Computed values

According to DD-PBE0 on HSE06 geometries, the vacancy-Al pair (V_Si–Al_Si) in silicon (charge -2, spin 1/2, about C2h symmetry, nucleus: Si with 3 Si at 2.35 to 2.41 Å and 1 Al at 2.74 Å, with the most spin, mean of 4 alike) (remark: the isotropic part lacks core polarization) has a ²⁹Si isotropic hyperfine coupling constant of -134 MHz and an anisotropic ²⁹Si hyperfine constant b (A∥ = a + 2b) of -14.1 MHz.